Calculated properties

* A15 W: GGA-PBE density of states within about 0.2 eV of the Fermi level 0.295 states/eV per atom
* Hf$_{4}$CN$_{3}$ [I4/mmm, No. 139], B$_{N}$ (site 2 of 2), B doping level: 16.7%: r²SCAN lattice constant a 4.585 Å, lattice constant c 9.144 Å, mean distance from the doped site to its 6 nearest neighbours 2.293 Å, change in volume per atom 2.470 %